DFT results

## amorphous SiO₂ with a methylated surface, used as a model of SiOCH, having 2.8 Si-CH₃ and 1.4 OH per square nanometer, (2,4-dimethylpentadienyl)(ethylcyclopentadienyl)ruthenium adsorbed on a full inhibitor layer of butylphosphonic acid (bound by BuPO3H2 + OH* → PC4H10O3* + H2O; 0.7 per nm²), 1.45 nm² cell, gas at 10 Pa
transition-state theory on rev-vdW-DF2//r²SCAN+rVV10 results
remark: not checked against measurements; one patch of a glass that a learned potential made; the slab may have a lower form; with estimated vibrations
lg θeq for molecular adsorption at 250 °C, with no reactions considered: -8.4